Crystal, Symmetry, Theory, Volume per atom [Å3/atom]
monoclinic PbSnCd2As2Sb2, C2, AM05, 32.2
monoclinic Sn5PbSe5S, Cm, r2SCAN, 27.8
monoclinic Zr2N2O, C2/m, r2SCAN+D3(BJ)-ATM, 13.9
CoVO4, Cmcm, r2SCAN, 10.6